Computed values

crystal & case & functional & remark & result \\
\hline
reaction Rh(acac)(cod)* + O* → Rh(CH3C(O)CHC(CH2)O)(cod)* + OH* on Rh(111) precovered with 5.1 O per nm² & 1.57 nm² cell, acac: acetylacetonate, cod: 1,5-cyclooctadiene & harmonic transition-state theory on r²SCAN+rVV10//rev-vdW-DF2 & the same calculation in rev-vdW-DF2 missed its lab check on clean surfaces' barriers; the slab's lower magnetic state isn't used; may be too fast, as any rise to the separated fragments isn't counted & 200 °C forward rate constant per site at unit coverages, log10(k/s⁻¹) 6.1; 300 °C forward rate constant per site at unit coverages, log10(k/s⁻¹) 7.2; 400 °C forward rate constant per site at unit coverages, log10(k/s⁻¹) 8.1 \\
the reaction Ir(cod)(Cp)* → Ir(cod)* + (Cp)* on Ir(211) & cod: 1,5-cyclooctadiene & harmonic transition-state theory on optB88-vdW//rev-vdW-DF2 & the same calculation in rev-vdW-DF2 missed its lab check on barriers; an adsorbate's ring lies on the surface, and has nearly left its metal; the path may rise further; only an estimate, as no saddle converged & log10 of the rate constant of the forward reaction in s⁻¹ at 200 °C -1.6; log10 of the rate constant of the forward reaction in s⁻¹ at 300 °C 0.9; log10 of the rate constant of the forward reaction in s⁻¹ at 400 °C 2.6 \\